cubic InNi<sub>3</sub> (311) [Pm-3m], 6.7 Å slab | r2SCAN (remark: doubtful) | surface formation energy: 1.81 J/m^2
trigonal AlN<sub>2</sub>Ta (11-20) [P3m1], 6.2 Å slab | HSEsol (remark: doubtful: it includes the strain energy of another functional's geometry) | surface formation energy: 1.30 J/m^2
monoclinic Ba<sub>2</sub>Bi<sub>2</sub>S<sub>5</sub> (100) [C2/m], 11.8 Å slab | r2SCAN+SOC (remark: doubtful: it includes the strain energy of another functional's geometry) | surface formation energy: 0.25 J/m^2
orthorhombic PtRh<sub>2</sub> (100) [Pnma], 10.8 Å slab | r2SCAN+SOC (remark: doubtful: it includes the strain energy of another functional's geometry) | surface formation energy: 2.44 J/m^2
Pd2B [Pnnm], (001) surface, 4.7 Å film | PBEsol | surface formation energy: 2.20 J/m^2
tetragonal NbNi (110) [P4/mmm], 3.8 Å slab | HSE06 (remark: doubtful: it includes the strain energy of another functional's geometry) | surface formation energy: 2.21 J/m^2
Y4Al2O [I4/mmm], (100) surface, 11.4 Å film | r2SCAN | surface formation energy: 1.19 J/m^2
SrLaO4 [Cm], (010) surface, 6.1 Å film | BLYP (remark: doubtful: it includes the strain energy of another functional's geometry) | surface formation energy: 0.72 J/m^2
Ru2CoCuAl2 [P4/mmm], (110) surface, 8.2 Å film | PBEsol | surface formation energy: 2.28 J/m^2
tetragonal Ge<sub>2</sub>IrMo<sub>2</sub>Ni (001) [P-4m2], 18.9 Å slab | PBEsol | surface formation energy: 1.70 J/m^2
tetragonal RbSbSr (100) [P4/nmm], 8.4 Å slab | PET-OMat-S+D3(BJ) (machine-learned potential) | surface formation energy: 0.47 J/m^2
tetragonal BaIn<sub>2</sub>Y (110) [P4/mmm], 5.5 Å slab | PBEsol | surface formation energy: 0.73 J/m^2